First-principles data

A neutral V<sub>Ta</sub> center in C3 Mo2 Ta2 (P-1, no. 2) (cell size N<sub>atoms</sub> = 28) was studied in DFT-r2SCAN, where its near-Fermi-level density of states (DOS, window half-width ≈ 0.4 eV) equals 0.347 states/eV per atom.

Al8 Ni6 Zn1 (R-3, no. 148) was studied in rVV10+U (remark: doubtful), where its near-Fermi-level density of states (DOS, window half-width ≈ 0.4 eV) equals 0.325 states/eV per atom.

Within DFT-HSE06, a Ca<sub>Rb</sub> center in Ag1 F6 Pd1 Rb2 (I4/mmm, no. 139) (1 in every 6 substituted) (remark: doubtful: a missing or small moment may come from starting with too little spin, or none) is found to have a near-Fermi-level density of states (DOS, window half-width ≈ 0.4 eV) of 0.180 states/eV per atom.

A Hf<sub>Zr</sub> center (next to 6 N) in C2 N4 Ti3 Zr3 (Pmm2, no. 25) (with 8.33% hafnium) was studied in rMS-RPBEl, where its near-Fermi-level density of states (DOS, window half-width ≈ 0.4 eV) equals 0.323 states/eV per atom.

Within DFT (LDA), a Br<sub>Te</sub> center (site 1 of 4) in Sn5 Te7 (P-3m1, no. 164) (1 in every 21 substituted) is found to have a near-Fermi-level density of states (DOS, window half-width ≈ 0.4 eV) of 0.494 states/eV per atom.

Within DFT-r2SCAN, a neutral V<sub>Ba</sub> center in B2 Ba2 Pt7 Sr1 (C2/m, no. 12) (cell size N<sub>atoms</sub> = 36) is found to have a near-Fermi-level density of states (DOS, window half-width ≈ 0.4 eV) of 0.270 states/eV per atom.

Within DFT-r2SCAN, a neutral V<sub>Ni</sub> center in Ir1 Ni3 Y2 (R-3m, no. 166) (cell size N<sub>atoms</sub> = 24) is found to have a near-Fermi-level density of states (DOS, window half-width ≈ 0.4 eV) of 0.790 states/eV per atom.

The (010) surface plane of Ca2 Cu2 Sn1 (C2/c, no. 15) (8.4 Å thick) was studied in DFT-r2SCAN, where its near-Fermi-level density of states (DOS, window half-width ≈ 0.4 eV) equals 0.401 states/eV per atom.

A Na<sub>Ca</sub> center (site 2 of 3) in Au1 Ca5 Si2 (Fmmm, no. 69) (1 in every 20 substituted) was studied in DFT-PBEsol, where its near-Fermi-level density of states (DOS, window half-width ≈ 0.4 eV) equals 0.584 states/eV per atom.

A neutral V<sub>Al</sub> center in Al1 Se2 Y4 (P2<sub>1</sub>/m, no. 11) (cell size N<sub>atoms</sub> = 28) was studied in DFT (LDA), where its near-Fermi-level density of states (DOS, window half-width ≈ 0.4 eV) equals 0.780 states/eV per atom.

Ba2 In1 O1 Sr1 (P4/mmm, no. 123) was studied in r²SCAN+SOC, where its near-Fermi-level density of states (DOS, window half-width ≈ 0.4 eV) equals 0.597 states/eV per atom.

A neutral Zr<sub>Cu</sub> center in Cu1 Sb3 Zr5 (P6<sub>3</sub>/mcm, no. 193) (cell size N<sub>atoms</sub> = 36) was studied in DFT-r2SCAN, where its near-Fermi-level density of states (DOS, window half-width ≈ 0.4 eV) equals 0.617 states/eV per atom.

Within DFT-HSE06, Au1 Ta2 (P-1, no. 2) is found to have a near-Fermi-level density of states (DOS, window half-width ≈ 0.4 eV) of 0.593 states/eV per atom.

Within DFT-PBEsol, a neutral V<sub>As</sub> center in As1 Mn2 P1 (Pmn2<sub>1</sub>, no. 31) (cell size N<sub>atoms</sub> = 32) is found to have a near-Fermi-level density of states (DOS, window half-width ≈ 0.4 eV) of 0.650 states/eV per atom, a spin polarisation near the Fermi level of -28.32 %, a total magnetization of the cell of 26.61 μ_B and a largest local magnetic moment (spin contribution) of 2.482 μ_B.

Within DFT (LDA), Ir1 O4 Ru1 (I4<sub>1</sub>md, no. 109) is found to have a near-Fermi-level density of states (DOS, window half-width ≈ 0.4 eV) of 0.483 states/eV per atom, an energy relative to the composition-weighted average of RuO<sub>2</sub> and IrO<sub>2</sub> in their P42/mnm forms of -12.09 meV atom⁻¹, a polycrystalline shear modulus in the Voigt-Reuss-Hill approximation of 94.81 GPa, an aggregate Young's modulus Y (VRH) of 259.0 GPa, a frequency of the highest optical mode at Γ in the computed cell of 784.5 cm-1 and a VRH Poisson's ratio of 0.366.

Within DFT-r2SCAN, a neutral V<sub>Ag</sub> center (next to 11 Ag and 1 Rh) in Ag8 Rh1 (I4/mmm, no. 139) (cell size N<sub>atoms</sub> = 27) is found to have a near-Fermi-level density of states (DOS, window half-width ≈ 0.4 eV) of 0.454 states/eV per atom.